Calculated properties

WC (P-6m2, No. 187), WC-type structure, in uniaxial strain normal to (0001), lateral lattice held; r²SCAN (remark: past the first instability in r2SCAN); true tensile stress (at 15% tensile strain) 93.6 GPa; true tensile stress (at 18% tensile strain) 102.2 GPa; true tensile stress (at 21% tensile strain) 108.0 GPa; true tensile stress (at 24% tensile strain) 111.2 GPa; true tensile stress (at 27% tensile strain) 112.0 GPa; true tensile stress (at 30% tensile strain) 111.3 GPa
Y–Ge co-doped polar o-phase HfO2 (Pca2_1) with Y on 12.5% and Ge on 6.25% of cation sites, compensated by vacancies on 3.12% of O sites, stress-free, one quasi-random Hf26Y4Ge2O62 cell, single domain, axis 1 the long one and 3 along the polarization as counted from fluorite; LDA (remark: not checked against measurements; functionals disagree widely); piezoelectric constant e33 -1.62 C/m²